DFT results

## AgZnAlO3 [Cm]
DFT-r2SCAN results
formation enthalpy: -1.94 eV per atom